crystal & system & functional & remark & result \\
\hline
gaseous SnCl4(py) & name: tetrachloro(pyridine)tin & G0W0@ωB97X-D3(BJ)//ωB97X-D3(BJ) & not checked against measurements & binding energy of occupied level 20 (counted from the highest, with levels of like energy grouped) 24.6 eV; binding energy of occupied level 21 (counted from the highest, with levels of like energy grouped) 24.8 eV; binding energy of occupied level 22 (counted from the highest, with levels of like energy grouped) 25.3 eV; binding energy of occupied level 23 (counted from the highest, with levels of like energy grouped) 25.4 eV; binding energy of occupied level 24 (counted from the highest, with levels of like energy grouped) 26.4 eV; binding energy of occupied level 25 (counted from the highest, with levels of like energy grouped) 30.5 eV \\
gaseous SnCl3(OCH2CF3) & name: trichloro(2,2,2-trifluoroethoxo)tin & G0W0@ωB97X-D3(BJ)//ωB97X-D3(BJ) & not checked against measurements & binding energy of occupied level 20 (counted from the highest, with levels of like energy grouped) 25.5 eV; binding energy of occupied level 21 (counted from the highest, with levels of like energy grouped) 26.2 eV; binding energy of occupied level 22 (counted from the highest, with levels of like energy grouped) 31.8 eV; binding energy of occupied level 23 (counted from the highest, with levels of like energy grouped) 38.6 eV; binding energy of occupied level 24 (counted from the highest, with levels of like energy grouped) 41.3 eV \\